DFT results

HfTi5N5 (hafnium titanium nitride) (C2/m), isolated Ho impurity | r2SCAN | enthalpy of dissolution per Ho atom: 0.27 eV | solution enthalpy ΔH_sol of Ho at the solid solubility limit: 1.17 eV | misfit volume of Ho: 8.3 Å^3
EuIr4In2Ge4 (europium iridium indium germanide) (I-42m) | HSE06 | calculated Eg^dir: 0.81 eV